Calculated properties

Q: What does r2SCAN give for an In atom (bonded to 6 O; to 5 O without the defect; 2.63 Å from the defect) at interstitial H (charge +1; as a hydroxyl; nearest metals In at 2.6 Å, Zn at 2.7 Å, In at 2.8 Å, Ga at 3.0 Å and In at 3.1 Å) in amorphous InGaZnO4 of low density (5.53 g/cm³) (remark: such values missed their lab check, which had only other elements; a learned potential made the glass)?
A: The ¹¹⁵In quadrupole coupling C_Q (eQV_zz/h) is -280 MHz and the electric field gradient asymmetry parameter is 0.78.